First-principles data

According to r2SCAN+rVV10, WCl5 adsorbed on a full inhibitor layer of bis(dimethylamino)dimethylsilane (bound by SiMe2(NMe2)2 + H* → SiC4H12N* + C2H7N; 2.1 per nm²) on amorphous SiO₂ with 4.1 OH/nm² (1.45 nm² cell) (remark: one patch of a glass that a learned potential made; the slab has a lower form) has a shortest distance from the molecule's W to an inhibitor's N of 2.44 Å, a height of the precursor's W above the undisturbed layer's top heavy atom of 2.2 Å and a net Bader charge of the adsorbed molecule of -0.16 e.